First-principles data

compound	case	method	remark	result
amorphous In-Ga mixed oxide with a molar In-to-Ga ratio of 2:1	O atom (neighbours In at 2.16 Å (which has 5 O), In at 2.17 Å (5 O), In at 2.21 Å (5 O), In at 2.31 Å (6 O); 2.88 Å from the defect) at an O vacancy holding two H (charge 0; as two H on metals; the missing O was bonded to 4 In; nearest metals In at 2.2 Å, In at 2.2 Å, In at 2.3 Å, In at 2.4 Å and Ga at 3.7 Å)	r²SCAN ΔSCF	not checked against measurements; a learned potential made the glass	core-level O 1s binding-energy shift (relative to its element's mean in the defect-free film) 0.40 eV
[Al(C6H15NO3)(H2O)5]3+ cation in aqueous media	octahedral, singlet, ligand bound by 1 alcohol O, protonated at alcohol O ×2 and amine N; ligand, in any protonation state: triethanolamine	B3LYP-D4/C-PCM with no outer waters	-	bond length from Al to the ligand's alcohol O 1.769 Å; shortest bond length from Al to water 1.901 Å; longest bond length from Al to water 1.968 Å
reaction Hf(NH2)CpCl3* + H* → Hf(NH2)CpCl2* + HCl* on Hf/N-terminated HfN(100)	-	harmonic transition-state theory on r²SCAN+rVV10//rev-vdW-DF2	the same calculation in rev-vdW-DF2 missed its lab check on barriers; a reactant or product has no intact minimum	log10 of the forward rate constant in s⁻¹ (200 °C, per site at unit coverages) -25.4; log10 of the forward rate constant in s⁻¹ (300 °C, per site at unit coverages) -18.7; log10 of the forward rate constant in s⁻¹ (400 °C, per site at unit coverages) -13.9
gas-phase dissociative ionization e⁻ + Hf(OMe)4(NMe3) → Hf(OMe)4⁺ + NMe3 + 2 e⁻	-	B2GP-PLYP-D3(BJ)//ωB97X-D3(BJ)	not checked against measurements	thermochemical threshold energy at 0 K 10.02 eV